Crystal & Space group & System & Theory & Result \\
\hline
IrAl intermetallic & Pm$\bar{3}$m & random substitution of aluminum by copper, 12% of Al sites, equivalent to 6.1 per 100 total lattice sites & DFT-PBEsol & typical distance from Cu to the nearest Cu 3.37 Å; typical distance from Cu to the nearest Al 2.93 Å; typical distance from Cu to the nearest Ir 2.57 Å; typical distance from Al to the nearest Al 2.97 Å; typical distance from Al to the nearest Ir 2.55 Å; typical distance from Ir to the nearest Ir 2.97 Å \\
CuAl2 & I4/mcm & randomly placed Cu atoms on Al sites, 6.2 per 100 lattice sites, or 9% of the Al sites & DFT-PBEsol & typical distance from Cu to the nearest Cu 2.36 Å; typical distance from Cu to the nearest Al 2.52 Å; typical distance from Al to the nearest Al 2.70 Å \\
CuAl intermetallic & C2/m & random substitution of copper by aluminum, 6% of Cu sites, equivalent to 3.0 per 100 total lattice sites & DFT-PBEsol & typical distance from Cu to the nearest Cu 2.55 Å; typical distance from Cu to the nearest Al 2.45 Å; typical distance from Al to the nearest Al 2.84 Å \\